DFT results

- YCuZnP2 (yttrium copper zinc phosphide) (P3m1): r²SCAN static k value 25.0
- Zr2SnC MAX phase: phonons alone in PBEsol, at 300 K electron mean free path λ (300 K) 9.6 nm
- ZnSnF6 (zinc tin fluoride) (Fm-3m): GGA-PBEsol crystallographic density Dx 3.91 g cm⁻³
- ScOBr (C2/m): r2SCAN+D4 mh* along the lightest direction 0.52 m_0, effective hole mass mh* along the direction of largest mass 18.62 m_0, splitting between the top two valence bands at the VBM 0.10 eV, hole effective mass averaged in the layer plane 1.00 m_0
- Cs2AgYCl6 (cesium silver yttrium chloride) (Fm-3m): r2SCAN+rVV10 volume per atom 30.0 Å³ per atom
- NaGaO2 (sodium gallium oxide) (R-3m): HSE computed electronic band gap 5.02 eV
- SrZnIn3 (I4mm): isotropic Eliashberg theory in r2SCAN Tc obtained from the isotropic Eliashberg equations with the r²SCAN functional 0.0 K
- Ca2BiBr (R-3m): r2SCAN+rVV10 crystallographic density Dx 4.76 g cm⁻³, energy above the convex hull of competing phases 85 meV/atom, cohesive energy (E_coh) 3.59 eV atom⁻¹